First-principles data

1. MgCd2S3 (P3m1): r2SCAN formation energy -1.11 eV/atom
2. Y2In2S (R-3m), +2% biaxial strain in the (0001) plane, other dimensions held: PBEsol near-Fermi-level density of states (DOS, window half-width ≈ 0.2 eV) 0.632 states/eV per atom, E_strain 7.332 meV atom⁻¹, average in-plane stress (σxx + σyy)/2 (tensile > 0) 2.184 GPa